DFT results

When a selenium-on-phosphorus substitution (Se_P) (5-fold site) in orthorhombic Ca2Ni4ZnP3 in #21 (1 out of 9) is calculated with optPBE-vdW (remark: doubtful: it includes the strain energy of another functional's geometry), the ΔE_sub is 0.15 eV.